{"compound": "Na₃Nb₂O₄", "space_group": "P3̄m1", "method": "r2SCAN+rVV10", "bulk modulus [GPa]": 108}
{"compound": "Ba₂In₂O₅ (barium indium oxide)", "space_group": "Ama2", "method": "r2SCAN+U", "density [g/cm³]": 6.32, "energy above competing phases [meV/atom]": 6}
{"compound": "Ni3In2Sb", "space_group": "P-6m2", "method": "r2SCAN", "shear modulus [GPa]": 55, "Young's modulus [GPa]": 144}
{"compound": "Co₃Zn₂", "space_group": "P4₁2₁2", "method": "r2SCAN", "shear modulus [GPa]": 66, "Young's modulus [GPa]": 174}
{"compound": "(221) Ca₃Pt₂ surface", "space_group": "P4/mbm", "method": "r2SCAN", "work function [eV]": 2.92}
{"compound": "(110) CaSb₂O₄ surface", "space_group": "P4₂/mbc", "method": "r2SCAN", "ionization energy [eV]": 5.88}
{"compound": "Ba2Sr3O(O2)4", "space_group": "C2/m", "method": "r2SCAN", "shear modulus [GPa]": 44, "Young's modulus [GPa]": 110}
{"compound": "B₂AsP", "space_group": "P4̄m2", "method": "DD-RSH-CAM with spin-orbit coupling", "theoretical band gap [eV]": 1.55}
{"compound": "CuVMo₂N₄", "space_group": "P6̄m2", "method": "r2SCAN", "shear modulus [GPa]": 133, "Young's modulus [GPa]": 347}
{"compound": "Rb6Al3H4F11", "space_group": "P-42m", "method": "HSE06", "theoretical least direct gap [eV]": 7.13, "theoretical band gap with spin-orbit coupling [eV]": 7.13}
{"compound": "Hf3Ge", "space_group": "I-4", "method": "PBEsol", "formation energy [eV/atom]": -0.51}
{"compound": "CaHf₄O₉", "space_group": "P1̄", "method": "HSE06", "theoretical band gap [eV]": 5.93}
{"compound": "IrSiTe", "space_group": "P2₁/c", "method": "r2SCAN+rVV10", "density [g/cm³]": 9.98, "cohesive energy [eV/atom]": 5.35}
{"compound": "Sr₃Bi₃O₇", "space_group": "P2₁/m", "method": "r2SCANh", "net magnetic moment [μB/atom]": 0.00}
{"compound": "Pt₆Ga₅Sn", "space_group": "P6̄2m", "method": "PBEsol", "formation energy [eV/atom]": -0.62}
{"compound": "Ge₄TeSe₃", "space_group": "Pmn2₁", "system": "neutral missing Te atom, Te-rich conditions", "method": "r2SCAN+rVV10", "formation energy [eV]": 1.64}
{"compound": "HfTiSb", "space_group": "I4/mmm", "method": "r2SCAN", "density [g/cm³]": 9.58, "energy above competing phases [meV/atom]": -38, "cohesive energy [eV/atom]": 5.13, "states at Fermi level [per eV per atom]": 0.55}
{"compound": "CaZr₃N₄", "space_group": "Pm3̄m", "method": "r2SCAN", "volume [Å³/atom]": 12.4}
{"compound": "(011̄8) ScHf₂ZrC₂N₂ surface", "space_group": "R3m", "method": "RPBE", "adsorption energy of H by RPBE [eV]": -0.10}
{"compound": "La₄AcNi₂Pd₂In", "space_group": "P2/m", "method": "r2SCAN", "bulk modulus [GPa]": 59}
{"compound": "Hf₄AsN₄Te", "space_group": "Pmma", "method": "r2SCAN", "volume [Å³/atom]": 15.7}
{"compound": "Be3Al2Ge3As8", "space_group": "I-43m", "method": "PBEsol", "formation energy [eV/atom]": -0.18}
{"compound": "Fe₄BeGeB₂", "space_group": "I4/mcm", "method": "r2SCAN", "volume [Å³/atom]": 9.6}
{"compound": "BaCd3S4", "space_group": "P2/c", "method": "r2SCAN", "shear modulus [GPa]": 12, "Young's modulus [GPa]": 34}
{"compound": "Ac₂GaN₃", "space_group": "C2/c", "method": "HSE06", "theoretical least direct gap [eV]": 2.73, "theoretical band gap with spin-orbit coupling [eV]": 2.59}
{"compound": "CoRuAlSi", "space_group": "P2₁", "method": "r2SCAN", "net magnetic moment [μB/atom]": 0.00}
{"compound": "Ba₄Nb₃F₂₃", "space_group": "Cc", "method": "r2SCAN", "formation energy [eV/atom]": -3.78}
{"compound": "Pb₂PtHfSn₂O₁₂", "space_group": "P2/c", "method": "HSEsol", "formation energy [eV/atom]": -1.55}
{"compound": "AgMn₂Si₂Te₆", "space_group": "P3̄1c", "method": "r2SCAN", "bulk modulus [GPa]": 40}
{"compound": "CsAgZnGeP₄", "space_group": "I4̄", "method": "r2SCAN+rVV10", "density [g/cm³]": 4.23, "energy above competing phases [meV/atom]": 119, "cohesive energy [eV/atom]": 3.22}
{"compound": "(100) Sr₁₀Ca₂Ga₄Al₁₀O₃₂Te surface", "space_group": "I4̄", "method": "r2SCAN", "surface energy [J/m2]": 1.02}
{"compound": "Nb₇Pd₄Pt₁₂Au₄", "space_group": "C2/m", "method": "r2SCAN", "shear modulus [GPa]": 86, "Young's modulus [GPa]": 229}